Relaxed structures from a DFT study of Zr on Si's site at the 90° Shockley partial in Si (Fd-3m)

They can include metastable forms and reference structures, such as a clean host or a free molecule. Learned potentials proposed many of the starting structures, and made any amorphous part.

The defect in the dipole's cell (Si575Zr), relaxed in r2SCAN:
576
Lattice="18.8602 -18.9094 0.0129 21.0645 18.9094 -0.0214 0 0 15.3992" pbc="T T T"
Si 21.821 -15.348 0.009
Si 21.733 -12.992 0.009
Si 23.918 -12.163 0.014
Si 17.252 -9.85 0.007
Si 23.896 -9.822 0.016
Si 19.48 -9.061 0.012
Si 19.515 -6.699 0.018
Si 26.127 -6.704 0.02
Si 15.07 -5.899 0.006
Si 21.743 -5.909 0.022
Si 28.342 -5.95 0.048
Si 21.845 -3.55 0.029
Si 15.17 -3.532 0.009
Si 3.677 -2.755 0.007
Si 17.445 -2.759 0.015
Si 24.078 -2.763 0.031
Si 17.741 -0.409 0.024
Si 24.335 -0.408 0.024
Si 1.075 0.396 0.005
Si 19.981 0.395 0.014
Si 20.257 2.745 0.019
Si 26.973 2.7 -0.002
Si 7.336 2.792 -0.002
Si 13.743 2.893 0.023
Si 22.505 3.545 0.021
Si 29.301 3.453 0.017
Si 15.953 3.601 0.016
Si 29.347 5.849 0.005
Si 16.015 5.936 0.017
Si 22.614 5.903 0.011
Si 11.643 6.739 -0.009
Si 18.226 6.704 0.01
Si 24.857 6.683 0.013
Si 18.249 9.049 0.007
Si 24.89 9.05 0.002
Si 11.642 9.062 0.002
Si 13.851 9.813 0.036
Si 20.455 9.847 -0.002
Si 27.124 9.837 0.006
Si 20.422 12.203 -0.011
Si 27.101 12.211 -0.008
Si 22.63 12.995 -0.014
Si 28.388 -3.61 0.078
Si 30.59 -2.855 0.142
Si 3.342 -0.397 0.067
Si 7.627 0.429 0.065
Si 13.831 12.142 0.071
Si 13.351 0.611 0.27
Si 31.229 -0.677 0.865
Si 11.135 0.616 1.257
Si 33.42 -0.63 1.684
Si 11.722 -3.423 1.804
Si 37.624 0.384 1.819
Si 10.575 2.867 1.762
Si 16.296 -16.158 1.904
Si 18.503 -15.354 1.921
Si 18.41 -12.996 1.925
Si 25.021 -12.959 1.924
Si 13.888 -12.266 1.92
Si 20.619 -12.204 1.931
Si 13.888 -9.871 1.919
Si 20.592 -9.847 1.934
Si 27.186 -9.82 1.918
Si 16.128 -9.069 1.934
Si 29.405 -9.1 1.942
Si 9.431 -9.041 1.931
Si 22.801 -9.046 1.941
Si 16.164 -6.692 1.942
Si 22.832 -6.696 1.946
Si 9.436 -6.635 1.921
Si 18.412 -5.913 1.945
Si 25.048 -5.915 1.945
Si 11.688 -5.823 1.864
Si 4.832 -3.531 1.936
Si 33.762 -2.931 1.917
Si 7.056 -2.703 1.948
Si 14.061 -2.702 1.913
Si 23.259 0.397 1.942
Si 23.604 2.742 1.941
Si 4.07 2.762 1.923
Si 16.967 2.752 1.947
Si 32.719 3.361 1.895
Si 19.194 3.541 1.947
Si 6.222 3.609 1.901
Si 12.709 3.729 1.927
Si 32.712 5.784 1.9
Si 19.297 5.896 1.937
Si 25.98 5.878 1.932
Si 12.732 6.036 1.939
Si 14.949 6.731 1.944
Si 21.52 6.696 1.936
Si 8.339 6.768 1.868
Si 28.264 9.037 1.928
Si 21.555 9.056 1.926
Si 17.153 9.841 1.929
Si 23.778 9.848 1.924
Si 17.118 12.183 1.919
Si 23.755 12.213 1.915
Si 19.305 12.992 1.909
Si 25.977 13.013 1.917
Si 19.204 15.345 1.889
Si 21.388 16.146 1.893
Si 21.026 18.5 1.869
Si 29.405 -6.782 1.958
Si 31.595 -6.008 2.027
Si 25.136 -3.563 1.956
Si 18.516 -3.549 1.954
Si 20.765 -2.758 1.954
Si 27.353 -2.796 1.993
Si 14.533 -0.373 2.018
Si 21.009 -0.405 1.958
Si 27.591 -0.44 1.956
Si 4.476 0.416 1.984
Si 16.754 0.398 1.976
Si 30.379 2.604 2.003
Si 25.897 3.504 1.953
Si 28.242 6.637 1.951
Si 14.955 9.057 1.954
Si 31.57 -3.676 2.091
Si 6.789 -0.337 2.099
Si 29.814 0.283 2.409
Si 11.235 -0.341 3.465
Si 34.3 0.344 3.671
Si 9.465 3.685 3.697
Si 19.633 -16.148 3.846
Si 15.061 -13.013 3.841
Si 17.284 -12.215 3.85
Si 10.546 -9.874 3.849
Si 12.775 -9.034 3.837
Si 12.793 -6.633 3.82
Si 8.31 -3.386 3.846
Si 3.65 -2.76 3.846
Si 10.66 -2.648 3.751
Si 3.312 -0.402 3.84
Si 36.59 -0.418 3.758
Si 1.069 0.401 3.797
Si 33.984 2.704 3.8
Si 13.682 2.782 3.835
Si 36.206 3.53 3.809
Si 9.447 6.009 3.77
Si 31.606 6.629 3.835
Si 18.238 9.032 3.849
Si 24.908 9.064 3.845
Si 20.443 9.839 3.848
Si 27.148 9.864 3.846
Si 20.412 12.196 3.835
Si 27.146 12.257 3.836
Si 22.617 12.99 3.834
Si 22.515 15.347 3.82
Si 18.111 16.141 3.821
Si 21.821 -15.344 3.857
Si 21.727 -12.993 3.856
Si 23.921 -12.195 3.858
Si 17.261 -9.85 3.854
Si 23.888 -9.852 3.862
Si 19.486 -9.062 3.86
Si 26.088 -9.07 3.851
Si 19.522 -6.702 3.864
Si 26.094 -6.742 3.87
Si 28.308 -6.039 3.877
Si 15.055 -5.872 3.865
Si 21.747 -5.907 3.871
Si 8.323 -5.801 3.854
Si 28.328 -3.73 3.902
Si 21.852 -3.552 3.874
Si 34.827 -3.631 3.87
Si 15.129 -3.495 3.876
Si 24.079 -2.762 3.88
Si 17.424 -2.746 3.882
Si 17.718 -0.396 3.947
Si 24.297 -0.408 3.87
Si 13.432 0.425 3.909
Si 19.986 0.394 3.917
Si 26.518 0.367 3.858
Si 20.269 2.745 3.872
Si 26.981 2.697 3.9
Si 7.291 2.895 3.853
Si 15.9 3.548 3.867
Si 22.519 3.543 3.869
Si 29.355 5.816 3.895
Si 15.992 5.899 3.867
Si 22.626 5.906 3.859
Si 18.207 6.682 3.858
Si 24.871 6.688 3.856
Si 11.641 6.772 3.861
Si 11.638 9.09 3.873
Si 13.856 9.814 3.883
Si 13.843 12.137 3.915
Si 16.026 12.94 3.859
Si 30.463 -2.868 4.04
Si 29.315 3.414 3.954
Si 7.703 0.606 4.115
Si 29.87 -0.636 4.614
Si 9.904 0.609 5.122
Si 27.685 -0.613 5.624
Si 10.441 2.853 5.63
Si 11.71 -3.434 5.737
Si 33.426 -0.44 5.673
Si 37.723 0.4 5.67
Si 8.353 6.75 5.72
Si 19.223 15.341 5.746
Si 21.408 16.147 5.749
Si 21.116 18.512 5.718
Si 16.299 -16.154 5.761
Si 18.505 -15.355 5.774
Si 18.411 -12.997 5.779
Si 25.019 -12.943 5.797
Si 13.941 -12.205 5.767
Si 20.62 -12.207 5.784
Si 20.588 -9.852 5.788
Si 13.916 -9.829 5.761
Si 27.194 -9.826 5.772
Si 22.796 -9.06 5.788
Si 29.399 -9.062 5.808
Si 9.429 -9.046 5.776
Si 16.152 -9.047 5.778
Si 16.185 -6.68 5.78
Si 22.82 -6.714 5.797
Si 29.4 -6.74 5.823
Si 9.434 -6.644 5.776
Si 31.607 -6.005 5.85
Si 18.431 -5.905 5.79
Si 25.03 -5.944 5.797
Si 11.682 -5.831 5.758
Si 25.092 -3.61 5.811
Si 4.814 -3.542 5.763
Si 18.541 -3.547 5.795
Si 27.3 -2.901 5.814
Si 20.794 -2.752 5.805
Si 33.71 -2.804 5.764
Si 7.025 -2.704 5.759
Si 14.019 -2.697 5.823
Si 21.087 -0.403 5.826
Si 4.304 0.408 5.796
Si 23.337 0.398 5.831
Si 16.951 2.745 5.795
Si 4.071 2.774 5.771
Si 23.605 2.75 5.801
Si 19.186 3.536 5.79
Si 25.878 3.524 5.806
Si 32.86 3.511 5.76
Si 6.229 3.631 5.796
Si 12.655 3.584 5.761
Si 12.7 5.93 5.773
Si 19.293 5.894 5.783
Si 25.974 5.892 5.787
Si 32.785 5.884 5.756
Si 14.914 6.691 5.79
Si 21.518 6.691 5.78
Si 28.23 6.662 5.794
Si 14.938 9.03 5.803
Si 21.553 9.051 5.771
Si 28.258 9.051 5.774
Si 17.147 9.805 5.776
Si 23.776 9.84 5.768
Si 17.129 12.144 5.766
Si 23.748 12.205 5.757
Si 19.31 12.984 5.761
Si 25.967 13.005 5.754
Si 31.584 -3.683 5.905
Si 6.517 -0.371 5.867
Si 16.586 0.404 5.866
Si 30.639 2.683 5.864
Si 14.263 -0.335 5.957
Si 31.259 0.383 6.161
Si 9.807 -0.371 7.306
Si 34.546 0.373 7.543
Si 10.407 -2.678 7.592
Si 36.747 -0.411 7.618
Si 9.459 3.677 7.59
Si 9.438 6.001 7.648
Si 19.638 -16.147 7.702
Si 21.825 -15.345 7.71
Si 15.073 -12.994 7.698
Si 21.737 -12.987 7.71
Si 17.294 -12.199 7.706
Si 23.922 -12.157 7.714
Si 10.55 -9.859 7.703
Si 17.265 -9.834 7.709
Si 23.902 -9.815 7.716
Si 12.787 -9.049 7.688
Si 19.492 -9.049 7.714
Si 26.11 -9.031 7.698
Si 12.817 -6.664 7.67
Si 19.528 -6.688 7.721
Si 26.138 -6.69 7.721
Si 8.258 -5.877 7.698
Si 15.074 -5.895 7.706
Si 21.758 -5.897 7.725
Si 28.351 -5.921 7.748
Si 34.824 -3.645 7.658
Si 8.183 -3.504 7.689
Si 15.172 -3.529 7.709
Si 21.87 -3.538 7.735
Si 3.681 -2.753 7.706
Si 17.448 -2.756 7.718
Si 24.11 -2.748 7.741
Si 17.749 -0.408 7.73
Si 24.503 -0.409 7.71
Si 26.85 0.332 7.675
Si 1.091 0.401 7.706
Si 19.993 0.394 7.725
Si 20.26 2.745 7.718
Si 27.039 2.698 7.694
Si 34.02 2.705 7.684
Si 7.333 2.793 7.697
Si 13.74 2.892 7.723
Si 29.345 3.435 7.734
Si 22.507 3.544 7.719
Si 36.226 3.55 7.681
Si 15.95 3.602 7.716
Si 29.366 5.836 7.706
Si 16.013 5.937 7.716
Si 22.614 5.903 7.708
Si 11.642 6.746 7.693
Si 18.225 6.702 7.708
Si 24.856 6.684 7.706
Si 31.612 6.65 7.681
Si 18.251 9.046 7.703
Si 11.641 9.07 7.706
Si 24.889 9.052 7.697
Si 13.852 9.819 7.729
Si 20.456 9.848 7.696
Si 27.119 9.849 7.69
Si 20.425 12.203 7.687
Si 27.098 12.22 7.682
Si 16.03 12.93 7.677
Si 22.632 12.997 7.685
Si 22.539 15.355 7.677
Si 18.115 16.132 7.665
Si 28.407 -3.575 7.769
Si 3.352 -0.394 7.765
Si 7.619 0.429 7.761
Si 13.836 12.15 7.758
Si 30.625 -2.845 7.871
Si 13.344 0.611 7.97
Si 31.203 -0.596 8.326
Si 11.128 0.616 8.956
Si 33.404 -0.619 9.302
Si 11.72 -3.42 9.503
Si 10.573 2.868 9.462
Si 16.321 -16.148 9.619
Si 18.521 -15.343 9.629
Si 18.422 -12.986 9.629
Si 25.023 -12.954 9.625
Si 13.902 -12.246 9.622
Si 20.63 -12.193 9.634
Si 13.897 -9.856 9.62
Si 20.603 -9.837 9.636
Si 27.19 -9.812 9.62
Si 16.136 -9.058 9.635
Si 29.405 -9.08 9.645
Si 9.43 -9.03 9.626
Si 22.813 -9.033 9.643
Si 16.172 -6.683 9.642
Si 22.851 -6.682 9.649
Si 9.435 -6.628 9.619
Si 18.42 -5.905 9.645
Si 25.07 -5.893 9.65
Si 11.688 -5.819 9.563
Si 4.833 -3.53 9.637
Si 33.775 -2.913 9.6
Si 7.057 -2.703 9.648
Si 14.059 -2.7 9.612
Si 21.069 -0.4 9.646
Si 23.351 0.39 9.617
Si 37.72 0.402 9.574
Si 23.619 2.743 9.631
Si 4.072 2.764 9.626
Si 16.965 2.754 9.645
Si 32.745 3.402 9.605
Si 19.192 3.543 9.644
Si 25.905 3.501 9.625
Si 6.223 3.612 9.603
Si 12.708 3.729 9.627
Si 32.729 5.813 9.6
Si 19.296 5.897 9.635
Si 25.981 5.88 9.62
Si 12.732 6.036 9.638
Si 14.948 6.734 9.641
Si 21.519 6.697 9.632
Si 28.229 6.681 9.613
Si 8.341 6.774 9.569
Si 14.955 9.06 9.65
Si 21.555 9.057 9.625
Si 28.256 9.066 9.609
Si 17.157 9.834 9.625
Si 23.779 9.849 9.621
Si 17.126 12.172 9.613
Si 23.755 12.214 9.614
Si 19.313 12.985 9.611
Si 25.978 13.013 9.615
Si 19.217 15.335 9.594
Si 21.4 16.143 9.598
Si 21.088 18.503 9.598
Si 29.408 -6.756 9.663
Si 31.609 -6.015 9.72
Si 18.527 -3.542 9.654
Si 25.179 -3.539 9.665
Si 20.78 -2.75 9.653
Si 27.404 -2.759 9.707
Si 14.529 -0.372 9.715
Si 27.781 -0.416 9.732
Si 4.477 0.418 9.69
Si 16.748 0.4 9.672
Si 30.415 2.662 9.714
Si 31.604 -3.694 9.8
Si 6.789 -0.336 9.8
Si 30.048 0.335 10.107
Si 11.232 -0.341 11.164
Si 34.278 0.307 11.326
Si 36.583 -0.422 11.44
Si 9.465 3.685 11.397
Si 15.058 -13.017 11.542
Si 10.548 -9.858 11.547
Si 12.777 -9.025 11.536
Si 12.794 -6.627 11.519
Si 34.839 -3.65 11.543
Si 8.31 -3.385 11.547
Si 10.659 -2.647 11.452
Si 1.095 0.405 11.527
Si 33.98 2.677 11.497
Si 13.682 2.782 11.533
Si 36.199 3.524 11.513
Si 9.448 6.009 11.469
Si 24.87 6.69 11.545
Si 31.602 6.652 11.525
Si 24.908 9.065 11.542
Si 20.445 9.836 11.549
Si 27.146 9.868 11.543
Si 20.414 12.192 11.539
Si 27.145 12.259 11.537
Si 16.033 12.926 11.547
Si 22.62 12.986 11.537
Si 22.518 15.343 11.526
Si 18.116 16.14 11.515
Si 19.643 -16.144 11.554
Si 21.829 -15.337 11.562
Si 21.736 -12.985 11.559
Si 17.283 -12.216 11.552
Si 23.93 -12.182 11.559
Si 17.262 -9.85 11.555
Si 23.904 -9.834 11.563
Si 19.489 -9.059 11.56
Si 26.106 -9.041 11.552
Si 19.528 -6.698 11.564
Si 26.13 -6.704 11.573
Si 28.347 -5.961 11.588
Si 15.057 -5.868 11.564
Si 21.755 -5.9 11.57
Si 8.322 -5.8 11.555
Si 28.413 -3.627 11.623
Si 15.13 -3.492 11.574
Si 21.867 -3.543 11.572
Si 3.653 -2.763 11.552
Si 17.424 -2.744 11.577
Si 24.099 -2.748 11.579
Si 3.329 -0.404 11.557
Si 17.723 -0.394 11.633
Si 24.369 -0.395 11.57
Si 13.429 0.425 11.606
Si 19.995 0.395 11.59
Si 26.617 0.379 11.591
Si 20.271 2.747 11.566
Si 26.983 2.727 11.584
Si 7.291 2.894 11.554
Si 22.52 3.543 11.556
Si 29.27 3.547 11.583
Si 15.9 3.551 11.565
Si 15.991 5.902 11.565
Si 22.625 5.906 11.552
Si 29.33 5.907 11.552
Si 18.208 6.683 11.558
Si 11.641 6.772 11.559
Si 18.239 9.032 11.55
Si 11.638 9.091 11.569
Si 13.858 9.81 11.582
Si 13.846 12.131 11.613
Si 30.584 -2.795 11.744
Si 7.702 0.605 11.817
Si 30.764 -0.472 12.309
Si 9.905 0.609 12.823
Si 33.147 -0.566 13.165
Si 10.442 2.852 13.33
Si 11.711 -3.433 13.437
Si 33.72 -2.848 13.434
Si 37.684 0.387 13.368
Si 30.539 2.77 13.411
Si 32.814 3.48 13.438
Si 32.76 5.862 13.442
Si 8.353 6.747 13.419
Si 19.215 15.34 13.446
Si 21.092 18.507 13.424
Si 16.289 -16.164 13.46
Si 18.497 -15.36 13.476
Si 18.406 -13.002 13.479
Si 25.019 -12.944 13.497
Si 13.92 -12.219 13.463
Si 20.616 -12.209 13.484
Si 20.586 -9.854 13.487
Si 13.907 -9.839 13.459
Si 27.192 -9.83 13.47
Si 16.144 -9.054 13.476
Si 22.794 -9.06 13.487
Si 29.396 -9.07 13.503
Si 9.428 -9.044 13.477
Si 16.18 -6.685 13.478
Si 22.819 -6.716 13.495
Si 29.397 -6.75 13.52
Si 9.434 -6.643 13.477
Si 18.425 -5.909 13.487
Si 25.03 -5.944 13.497
Si 11.682 -5.83 13.458
Si 18.535 -3.55 13.489
Si 25.098 -3.612 13.508
Si 4.816 -3.547 13.468
Si 27.306 -2.894 13.538
Si 20.786 -2.754 13.495
Si 7.026 -2.706 13.463
Si 14.019 -2.696 13.522
Si 27.616 -0.607 13.465
Si 21.067 -0.404 13.505
Si 4.314 0.409 13.509
Si 23.306 0.407 13.49
Si 16.953 2.747 13.493
Si 4.074 2.773 13.474
Si 23.593 2.756 13.494
Si 19.188 3.536 13.487
Si 25.863 3.538 13.487
Si 6.231 3.631 13.497
Si 12.656 3.583 13.46
Si 12.701 5.928 13.47
Si 19.294 5.894 13.483
Si 25.964 5.903 13.484
Si 14.915 6.691 13.491
Si 21.521 6.689 13.479
Si 28.217 6.679 13.485
Si 14.937 9.03 13.505
Si 21.554 9.049 13.472
Si 28.254 9.062 13.479
Si 17.146 9.806 13.477
Si 23.779 9.837 13.469
Si 17.125 12.145 13.467
Si 23.749 12.201 13.46
Si 19.307 12.983 13.462
Si 25.97 12.998 13.46
Si 21.401 16.145 13.45
Si 31.604 -6.036 13.559
Si 31.599 -3.726 13.605
Si 6.523 -0.372 13.575
Si 16.589 0.405 13.556
Si 14.265 -0.335 13.652
Zr 29.687 0.585 14.548
Si 9.813 -0.371 15.008
Si 34.283 0.3 15.119
Si 10.409 -2.679 15.294
Si 36.579 -0.419 15.252
Si 9.461 3.676 15.289
Si 9.439 5.999 15.346
Si 19.633 -16.151 15.4
Si 15.047 -13.021 15.392
Si 17.273 -12.218 15.403
Si 10.544 -9.87 15.402
Si 12.781 -9.057 15.387
Si 26.104 -9.042 15.396
Si 12.813 -6.67 15.369
Si 8.259 -5.88 15.401
Si 34.812 -3.647 15.359
Si 8.185 -3.507 15.391
Si 26.597 0.343 15.38
Si 33.956 2.659 15.356
Si 36.179 3.515 15.368
Si 31.606 6.632 15.377
Si 16.02 12.928 15.379
Si 22.534 15.354 15.376
Si 18.094 16.14 15.357
